Computed values

Within PBEsol on rescaled r²SCAN geometries, cleavage through a sheet of Fe on Mo sites in the (100) plane of Mo [Im-3m] (2.52 Fe per nm² or 1 per 4 primitive cells of the plane, neutral cell, cut between atomic planes 1.58 Å apart) (remark: not checked against measurements; may be of another magnetic state; not fully relaxed) is found to have a relaxed work of separation W_sep (both surfaces combined) of 6.69 J/m^2.
Cleavage on the (0001) plane of HfS2 [P-3m1] (1T polytype, cut between atomic planes 3.00 Å apart, with S outermost on both sides) was studied in optB88-vdW on rescaled r²SCAN+rVV10 geometries (remark: not checked against measurements), where its ideal work of separation to form two surfaces relaxed with (1×1) periodicity equals 0.365 J/m^2, its unrelaxed work of separation (both surfaces combined) equals 0.365 J/m^2 and its peak traction for rigid separation, estimated at the r2SCAN+rVV10 peak opening equals 1.66 GPa.
Within PBEsol on rescaled r²SCAN geometries, cleavage on the (10-11) plane of TaN [P-6m2] (WC-type structure, cut between atomic planes 1.59 Å apart, with Ta outermost on one side and N on the other) (remark: not checked against measurements) is found to have an ideal work of separation to form two surfaces relaxed with (1×1) periodicity of 6.71 J/m^2, an unrelaxed work of separation (both surfaces combined) of 7.05 J/m^2 and a maximum traction under rigid separation (estimated at the r2SCAN peak-traction opening) of 61.9 GPa.
Within PBEsol on rescaled r²SCAN geometries, cleavage through a sheet of Au on Ru sites in the (0001) plane of hexagonal ruthenium metal [P63/mmc] (Au coverage 3.95 atoms nm⁻² or 1 per 4 primitive 1×1 cells, no net cell charge, cleavage through a 2.13 Å interlayer gap) (remark: not checked against measurements) is found to have a relaxed work of separation W_sep (both surfaces combined) of 5.05 J/m^2.
Within PBEsol on rescaled r²SCAN geometries, cleavage on the (10-10) plane of InN [P63mc] (wurtzite structure, cut between atomic planes 2.05 Å apart, with In and N outermost on both sides) (remark: not checked against measurements) is found to have an ideal work of separation to form two surfaces relaxed with (1×1) periodicity of 2.73 J/m^2, an unrelaxed work of separation (both surfaces combined) of 3.26 J/m^2 and a maximum traction under rigid separation (estimated at the r2SCAN peak-traction opening) of 24.4 GPa.
Within r²SCAN+rVV10 on r²SCAN geometries, cleavage on the (110) plane of CdS [F-43m] (cut between atomic planes 2.08 Å apart, with Cd and S outermost on both sides) (remark: not checked against measurements) is found to have an ideal work of separation to form two surfaces relaxed with (1×1) periodicity of 1.161 J/m^2, an unrelaxed work of separation (both surfaces combined) of 1.691 J/m^2 and a maximum traction under rigid separation (estimated at the r2SCAN peak-traction opening) of 10.6 GPa.
Cleavage on the (110) plane of CuAl2 [I4/mcm] (C16 structure, cut between atomic planes 1.35 Å apart, with 1 Al per cell outermost on one side and 2 Al per cell on the other) was studied in r²SCAN+rVV10 on r²SCAN geometries (remark: not checked against measurements), where its ideal work of separation to form two surfaces relaxed with (1×1) periodicity equals 2.79 J/m^2, its unrelaxed work of separation (both surfaces combined) equals 2.89 J/m^2 and its maximum traction under rigid separation (estimated at the r2SCAN peak-traction opening) equals 17.7 GPa.
Cleavage through a sheet of Ni on Au sites in the (111) plane of cubic gold [Fm-3m] (Ni coverage 3.39 atoms nm⁻² or 1 per 4 primitive 1×1 cells, no net cell charge, cleavage through a 2.38 Å interlayer gap) was studied in PBEsol on rescaled r²SCAN geometries (remark: not checked against measurements; may be of another magnetic state), where its relaxed work of separation W_sep (both surfaces combined) equals 2.28 J/m^2.
Cleavage on the (100) plane of tetragonal titanium trialuminide [I4/mmm] (tI8 D0₂₂, cut between layers 1.91 Å apart, each half ending in a mixed Ti,Al plane) was studied in r²SCAN+rVV10 on r²SCAN geometries (remark: not checked against measurements; r2SCAN probably overstates the clean faces' magnetism), where its ideal work of separation to form two surfaces relaxed with (1×1) periodicity equals 4.29 J/m^2, its unrelaxed work of separation (both surfaces combined) equals 4.31 J/m^2 and its maximum traction under rigid separation (estimated at the r2SCAN peak-traction opening) equals 26.3 GPa.